Computed values

[r2SCAN ΔSCF on r2SCAN+rVV10 geometries] α-cristobalite SiO2(101) with 4.9 single silanols per nm², O atom (in C4H12NO3Si; bonded to 2 O) of the adsorbed product of the step O-SiMe2(NMe2)* + O3 → O-SiMe(NMe2)(CH2-OOOH)* (earlier: SiMe2(NMe2)2 binds at O-H and loses NMe2 as HNMe2), coverage 0.61 per nm² (remark: its lab check passed, but had no case like this; the product may have lower forms; less sure, as electrons probably drifted into a level that the hole pulls down): O 1s BE (vs. E_vac of the adsorbate-free surface, one-point calibration to experiment) = 540.26 eV, oxygen 1s core-electron binding energy shift (ΔCEBE) from the same level in the substrate = 2.29 eV, final-state term of ΔEB(O 1s) relative to the substrate peak = -0.64 eV
[r2SCAN+rVV10] clean ruthenium (0001) surface, reaction C4H9S* → C4H9* + S* at a full inhibitor layer of butanethiol (bound by BuSH → C4H9S* + ½ H2; 5.7 per nm²), 1.57 nm² surface unit cell (remark: this method missed its lab check on layers' densities and losses; the products may lie far above their lowest places): heat of reaction at the DFT energy level (ΔE), to adsorbed products = 0.30 eV
[transition-state theory on rev-vdW-DF2//r2SCAN+rVV10] clean tungsten (110) surface, reaction C2H5S* → C2H5* + S* at a full inhibitor layer of diethyl sulfide (bound by Et2S → C2H5S* + C2H5*; 2.7 per nm²), 1.48 nm² surface unit cell (remark: r2SCAN+rVV10 missed its lab check on layers' densities and losses): Arrhenius activation energy of the forward reaction at 250 °C = 0.21 eV, log10 of the forward rate constant in s⁻¹ at 250 °C = 11.2, log10 of the site-normalised forward rate (s⁻¹) at 250 °C, reverse step neglected = 11.2
[DD-PBE0 on HSE06 geometries] sinoite (disilicon dinitride oxide), oxygen divacancy (v(O)–v(O)), charge -1, spin 1/2, about Cs symmetry, nucleus: Si with 1 O at 1.64 Å and 3 N at 1.72 to 1.74 Å, 3.07 Å from the atom with the most spin, mean of 2 alike: N↑ − N↓ in the atom's Voronoi cell = 0.002 electrons
[PBEsol on r2SCAN+rVV10 geometries] a free-standing (001) film of 6 cation layers cut from polar orthorhombic (Pca21) Hf0.5Zr0.5O2, polar axis c, Hf and Zr in alternate planes, with 1 × (O replaced by NH) on each face per 26 Å² cell, faces named by its polarization as cut (remark: not checked against measurements; the film left that phase as it relaxed, and what it became depends on the search): slab excess energy over the bulk crystal and isolated NH3 and H2O at 0 K, divided by the combined area of both faces = 2.071 J/m^2, relative energy ΔE with the bulk m-phase (P21/c) and isolated NH3 and H2O at 0 K as reference states = 625.6 meV per cation
[r2SCAN+rVV10] shorted metal-ferroelectric-metal structure of Pca2_1 HfO2(001) with N-terminated WN(0001) as top and bottom electrodes, monodomain film of 8 cation layers, abrupt interfaces, WN in the NiAs structure strained to match it, cubic fluorite as the nonpolar reference, layer 1 at the tail of the polarization vector (remark: not checked against measurements; the electrode is strained by up to 6.7%; an electrode reconstructed): LDOS at EF (cation plane 7) = 0.00045 per eV per cation, LDOS at EF (cation plane 8) = 0.0098 per eV per cation
[rev-vdW-DF2] AlH3(N(CH3)3) adsorbed on Al/Ni-terminated NiAl(110) precovered with 4.3 CO per nm², 0.94 nm² cell: nearest surface Ni distance from adsorbate Al = 2.46 Å, shortest bond from adsorbate Al to surface Al = 2.88 Å, nearest surface Ni distance from adsorbate H = 1.56 Å, adsorbate Al–N bond length = 2.10 Å, adsorbate C–N bond length = 1.49 Å, longest Al-H bond length in the adsorbate = 1.78 Å
[optB88-vdW//rev-vdW-DF2] loss of one F atom from adsorbed CF3 to the Cu(111) surface, leaving CF2* and F* (remark: the same calculation in rev-vdW-DF2 missed its lab check): transition-state energy relative to the adsorbed reactant = 0.47 eV
[ωB97M-V//r2SCAN+rVV10] non-crystalline HfO2 with 6.7 surface OH groups per square nanometer, reaction O-H* + Ru(tmm)(CO)3 → O-Ru(CO)3(tmm·H)* (Ru(tmm)(CO)3 = tricarbonyl(trimethylenemethane)ruthenium) at a full inhibitor layer of acetic acid (bound by AcOH + OH* → C2H3O2* + H2O; 6.7 per nm²), less one molecule per cell,, 1.19 nm² surface unit cell (remark: not checked against measurements; a surface atom is drawn up, over an unknown barrier; an unconfirmed saddle; one patch of a glass that a learned potential made): transition-state energy relative to the separated reactants = 1.07 eV, activation barrier relative to the adsorbed state = 1.63 eV, ETS(inhibited) − ETS(uninhibited), each at its best site = 0.52 eV
[rev-vdW-DF2] loss of one Cl atom from adsorbed SiCl(CH3)3 to the Ni(111) surface, leaving Si(CH3)3* and Cl*: Si-Cl separation at the saddle point for the dissociating bond = 2.42 Å, rigid-slab imaginary frequency at the first-order saddle point, given as a positive number = 124 cm⁻¹, net QTAIM charge on the adsorbate in the transition state = -0.04 e, ZPE correction to Ea,fwd = -0.01 eV
[LAK on r2SCAN geometries] amorphous oxide with a metal composition of In:Ga:Zn = 4:1:1, O atom (bonded to 2 In and 1 Ga; 3.26 Å from the defect) at interstitial H (charge -1; as a hydroxyl; nearest metals In at 2.4 Å, Zn at 2.6 Å, In at 2.8 Å, In at 2.8 Å and In at 3.1 Å) (remark: such values missed their lab check; a learned potential made the glass; metals trap two of the electrons, and in HSE06 such forms are almost never as stable as charge +1; includes a lasting rearrangement of the glass; the sign means little, as η is near 1): oxygen-17 quadrupolar coupling C_Q = 4.52 MHz
[r2SCAN+rVV10] Mg-doped tetragonal (P42/nmc) Hf0.5Zr0.5O2 with Mg on 6.25% of cation sites and compensating vacancies on 3.12% of O sites, on a (111) polar-phase template at 0% epitaxial strain, in its own energetically favored orientation, one Hf15Zr15Mg2O62 quasirandom configuration (remark: not checked against measurements; the tetragonal cell is distorted, and is tetragonal only on average): pseudocubic lattice parameter, shortest axis = 5.061 Å, intermediate edge length of the pseudocubic cell = 5.086 Å, longest pseudocubic axis = 5.137 Å